First-principles data

crystal, symmetry, system, theory, remark, result
splitting of a free C2F5Cl molecule into neutral CF2ClCF2 and F fragments, -, parent molecule: chloropentafluoroethane, B2GP-PLYP-D3(BJ)//ωB97X-D3(BJ), not checked against measurements, BDE(0 K) 5.18 eV
the reaction SiFN(CH3)2* → SiN(CH3)2* + F* on Si-terminated CoSi2(111), -, -, r²SCAN+rVV10//rev-vdW-DF2, the same calculation in rev-vdW-DF2 missed its lab check, transition-state energy relative to the adsorbed reactant 0.93 eV
the reaction H2O* + O* → 2 OH* on Ru/Si-terminated CsCl-type RuSi(110), -, -, harmonic transition-state theory on RPBE//rev-vdW-DF2, -, "log10 of the forward rate coefficient in s⁻¹ per surface site at 200 °C, for unit coverages of the reactants 8.7; log10 of the forward rate coefficient in s⁻¹ per surface site at 300 °C, for unit coverages of the reactants 9.1; log10 of the forward rate coefficient in s⁻¹ per surface site at 400 °C, for unit coverages of the reactants 9.4; log10 k_b (s⁻¹ per site, unit coverages) at 300 °C 4.7"
neutral S atom interacting with a neutral Au atom in vacuum, -, "lowest electronic state found, relative to the separated-atom limit", scalar-relativistic LDA, not checked against measurements, interatomic potential at 1.3 Å 29.27 eV; interatomic potential at 1.4 Å 16.70 eV; interatomic potential at 1.5 Å 8.569 eV; interatomic potential at 1.6 Å 3.360 eV; interatomic potential at 1.8 Å -1.876 eV; interatomic potential at 2 Å -3.538 eV
niobium nitride (Nb4N3), I4/mmm, migration of the Co interstitial, HSE06 on r²SCAN geometries, not checked against measurements; a hybrid on so coarse a k-mesh is unreliable in a metal, activation energy for migration in three dimensions 3.39 eV
elementary step Mo(NH)Br* → MoNBr* + H* on β-Mo2N(001) (Mo/N termination), -, -, harmonic transition-state theory on optB88-vdW//rev-vdW-DF2, the same calculation in rev-vdW-DF2 missed its lab check on barriers, "200 °C forward rate constant, log10(k/s⁻¹) 2.8; 300 °C forward rate constant, log10(k/s⁻¹) 4.6; 400 °C forward rate constant, log10(k/s⁻¹) 5.9; log10 k_b (s⁻¹ per site, unit coverages) at 300 °C 3.7"
"isolated Ru atom on defective free-standing ML GaSe (one V_Se, upper face)", -, "adsorption from the upper side, relaxed", r²SCAN+rVV10, this method missed its lab check, height relative to the layer mid-plane (negative below) 2.65 angstrom
4H-SiC, P63mc, "O–O complex (O_i–O_C), lowest-energy configuration for each charge state", DD-r²SCAN, not checked against measurements, "defect relaxation volume for q = 0 9.8 Å3; biaxial strain coefficient of the formation energy, (001) plane, tensile strain positive, charge state q = 0 -262 meV/%; strain derivative of the defect formation energy for uniaxial stress along [100] (tensile strain positive), charge state 0, minimum over defect orientations -150 meV/%; highest slope of formation energy vs. tensile strain among defect orientations, uniaxial stress along [100], charge 0 -13 meV/%"
single aluminum atom substituted into the rhodium lattice 5.2 Å beneath the (110) face, -, -, r²SCAN+rVV10 on rescaled rev-vdW-DF2 geometries, "the same calculation in rev-vdW-DF2 missed its lab check on pure metals; run without spin, though it may be magnetic", "ΔE_sub (Al from Al(s), Rh to Rh(s)) -2.00 eV"
amorphous HfO2 with 6.7 OH/nm², -, "reaction Hf(NMe2)4 → HfC8H24N4(H)* (in which the surface's O-H bond parts, with what it took from the surface in brackets; Hf(NMe2)4 = tetrakis(dimethylamido)hafnium) at a full inhibitor layer of 2,2,6,6-tetramethyl-3,5-heptanedione (enol) (bound by Hthd + OH* → C11H19O2* + H2O; 1.7 per nm²), in-plane cell area 1.19 nm²", ωB97M-V//r²SCAN+rVV10, not checked against measurements; one patch of a glass that a learned potential made, "apparent barrier (transition state vs. separated reactants) 0.83 eV; activation energy E_a referenced to the adsorbed state 1.58 eV; ΔE_TS = E_TS(with inhibitor) − E_TS(without inhibitor), best site on each surface 3.47 eV; reaction energy from the separated reactants to the adsorbed products -0.72 eV"
amorphous SiO2 with 4.1 OH/nm², -, "reaction [C11H19O2]* + MoCl5 → Cl* + [C11H19O2]MoCl4 at a full inhibitor layer of 2,2,6,6-tetramethyl-3,5-heptanedione (enol) (bound by Hthd + OH* → C11H19O2* + H2O; 1.4 per nm²), in-plane cell area 1.45 nm²", rev-vdW-DF2//r²SCAN+rVV10, "not checked against measurements; from a constrained structure, not a true saddle; one patch of a glass that a learned potential made; the reference layer relaxed to a lower form; the slab has a lower form", apparent barrier (transition state vs. separated reactants) 3.30 eV; activation energy E_a referenced to the adsorbed state 3.88 eV
isolated Ir adatom on Ir(111) biaxially compressed by 3%, -, -, RPBE, the same calculation in r2SCAN+rVV10 missed its lab check on metal adatoms, "E_ad, free-atom reference (negative for exothermic adsorption) -4.537 eV"